Computed values

With PBEsol, we obtain for Al3Ti (I4/mmm) (D0₂₂-type, [100] shear on (010), only the resolved shear stress nonzero) (remark: not checked against measurements) an engineering shear strain γ_m corresponding to the stress maximum of 24.5 %.
With PBEsol, we obtain for HfB2 (P6/mmm) (AlB2-type structure, in shear on (0001) along [1-100], other stresses relaxed) (remark: not checked against measurements; in r2SCAN an instability sets in before the peak) an engineering shear strain γ_m corresponding to the stress maximum of 28 %.
Calculations on Al2Pt (Fm-3m) (CaF2-type, under pure shear stress on (110) along [1-10]) with RPBE (remark: not checked against measurements; in r2SCAN an instability sets in before the peak; the crystal gives way abruptly) yield an engineering shear strain γ_m corresponding to the stress maximum of 42.9 %.
Calculations on Ni (Fm-3m) (under (110)[001] shear, all other stress components relaxed) with PBEsol (remark: not checked against measurements; in PBEsol an instability sets in before the peak) yield an engineering shear strain γ_m corresponding to the stress maximum of 30 %.